DFT results

When BaCuRuO5 (P-1) is calculated with r2SCAN, the single-crystal elastic constant C45 is 6.2 GPa, the single-crystal elastic constant C46 is 6.1 GPa and the single-crystal elastic constant C56 is 9.0 GPa.

We ran r2SCAN on NdMoBO6 (P21/c, #14) and found that its single-crystal elastic constant C46 is -0.9 GPa.

We ran r2SCAN on YMnSi2 (yttrium manganese silicide) (Cmcm, #63) and found that its single-crystal elastic constant C11 is 196 GPa, its single-crystal elastic constant C12 is 55.9 GPa, its single-crystal elastic constant C13 is 88.5 GPa, its single-crystal elastic constant C22 is 222 GPa, its single-crystal elastic constant C23 is 92.5 GPa and its single-crystal elastic constant C33 is 196 GPa.

We ran r2SCAN on Sc8As3Se4 (C2/m, #12) and found that its single-crystal elastic constant C46 is 0.6 GPa.

We ran r2SCAN+U on NiP4O11 (P-1) and found that its single-crystal elastic constant C45 is 1.3 GPa, its single-crystal elastic constant C46 is -0.1 GPa and its single-crystal elastic constant C56 is 1.2 GPa.

We ran r2SCAN on Y2RhZn3 (Cm) and found that its single-crystal elastic constant C11 is 126 GPa, its single-crystal elastic constant C12 is 70.8 GPa, its single-crystal elastic constant C13 is 65.4 GPa, its single-crystal elastic constant C22 is 141 GPa, its single-crystal elastic constant C23 is 76.5 GPa and its single-crystal elastic constant C33 is 108 GPa.

When Sc5Si2Sb (I4/mcm) is calculated with r2SCAN, the single-crystal elastic constant C11 is 167 GPa, the single-crystal elastic constant C12 is 30.9 GPa, the single-crystal elastic constant C13 is 64.8 GPa, the single-crystal elastic constant C33 is 118 GPa, the single-crystal elastic constant C44 is 61.0 GPa and the single-crystal elastic constant C66 is 46.8 GPa.

We ran r2SCAN on the Hf-Ru-Ir-Al compound HfRuIrAl (F-43m, #216) and found that its single-crystal elastic constant C11 is 413 GPa, its single-crystal elastic constant C12 is 139 GPa and its single-crystal elastic constant C44 is 127 GPa.